Task: estimate the r²SCAN with HSE06 band edges result for indium-site magnesium in YInO3 (#185) (in the growth limit that most favours this defect).
Answer: formation energy with Fermi level in mid gap 0.79 eV